GAM run on RbBaSb (#194) finished: formation energy = -0.48 eV/atom
r²SCAN run on LaRu2B2 (#139) finished: average volume per atom = 16.1 Å^3/atom
HSE06+D3 run on InSiS3 (P-31m), +0.5% biaxial strain in the (0001) plane finished: calculated energy gap = 2.28 eV
MACE-MPA-0 (machine-learned potential) run on BaZn2 (#191) finished: formation energy = -0.19 eV/atom